First-principles data

TaWS2Se2 [P3m1] (-3% biaxial strain in the (0001) plane) was studied in PBE+D3(BJ), where its cell parameter a equals 3.190 angstrom, its c-axis length equals 12.45 angstrom, its volumetric mass density equals 8.885 g cm⁻³, its avg. NN distance rNN equals 2.461 angstrom, its shortest S–X distance (X in the first shell) equals 2.406 angstrom and its longest S bond length in the first coordination shell equals 2.433 angstrom.
Within PBE+D3(BJ), InB6N7 [Fmm2] is found to have a cell parameter a of 6.493 angstrom, a length of lattice vector b of 18.81 angstrom, a c-axis length of 4.534 angstrom, a volumetric mass density of 3.332 g cm⁻³ and an avg. NN distance rNN of 1.482 angstrom.